[Cd(C6H5O2)(H2O)4]⁺ in aqueous solution, octahedral, singlet, ligand bound by 1 phenolic O and 1 phenolic OH, protonated at coordinated phenolic O; ligand, in any protonation state: catecholate
functional: B3LYP-D4/C-PCM with 12 explicit outer waters
mean Cd–O(phenolic) bond length: 2.239 Å
mean bond length from Cd to the ligand's phenolic OH: 2.389 Å
d_avg(Cd–OH₂): 2.357 Å
n_HB donated to outer-shell waters: 9
H-bond count with outer waters (solute as acceptor): 6